Simulation summary

compound, system, theory, Ni 3d share of the orbital emptied by vertical ionization [%], Ni 4s share of the orbital emptied by vertical ionization [%], root-mean-square radius of the orbital emptied by vertical ionization [Å]
gaseous Ni(allyl)(hfac), name: (allyl)(hexafluoroacetylacetonato)nickel, ωB97M-V//ωB97X-D3(BJ), 90, 6, 0.9